Within PBE, TiIr3O8 in Cmmm (-2% uniaxial strain along [001]) is found to have a strain-induced change in total energy of 4.650 meV/atom and a uniaxial normal stress (compression negative) of -6.738 GPa. Within PBEsol, LaInO3 in R-3c (+2% uniaxial strain along [0001], other dimensions held) is found to have a strain-induced change in total energy of 3.128 meV/atom and a uniaxial normal stress (compression negative) of 3.617 GPa. Within SevenNet-l3i5+D3(BJ) (machine-learned potential), beta-germanium nitride in P6_3/m (+3% strain along the [0001] axis, no transverse cell relaxation) is found to have a strain-induced change in total energy of 12.22 meV/atom and a uniaxial normal stress (compression negative) of 10.12 GPa. Mg6ZnS7 in R-3m (-0.75% (0001) biaxial strain) was studied in PET-OMat-S+D3(BJ) (machine-learned potential), where its strain-induced change in total energy equals 1.047 meV/atom and its average in-plane stress (tensile positive) equals -1.341 GPa.